{"formula": "Mg5In", "sg": "Amm2", "xc": "DFT-PBEsol", "N(E) within ~0.4 eV of E_F [states/eV per atom]": 0.398}